First-principles data

When a Zr–La defect pair (Zr_Al–La_Al) in alpha-alumina (defect charge +2, electron spin 1/2, point symmetry ~C1) is calculated with DD-PBE0 on HSE06 geometries, the net spin magnetization summed over all Al sites is -0.02 electrons, the net spin magnetization summed over all La sites is 0.03 electrons, the net spin magnetization summed over all O sites is 0.99 electrons and the net spin magnetization summed over all Zr sites is 0.00 electrons.

When Ca on Al's site next to Hf on Al's site in wurtzite AlN (P63mc) (charge -1, spin 1/2, about C1 symmetry) is calculated with DD-PBE0 on HSE06 geometries, the net spin magnetization summed over all Al sites is 0.32 electrons, the net spin magnetization summed over all Ca sites is 0.05 electrons, the net spin magnetization summed over all Hf sites is 0.31 electrons and the net spin magnetization summed over all N sites is 0.32 electrons.